DFT results

CeErTe3 [Cmcm, #63] / r2SCAN+rVV10 / net moment without the 4f moments of Er 0.00 μB per formula unit
Na3CeEr2S6 [C2/m, #12] / r2SCAN / net moment without the 4f moments of Er 0.00 μB per formula unit
GdErH2Br4 [P-6m2, #187] / r2SCAN+rVV10 / net moment without the 4f moments of Er 0.00 μB per formula unit
GdEr4Al15 [R-3m, #166] / r2SCAN / net moment without the 4f moments of Er 0.00 μB per formula unit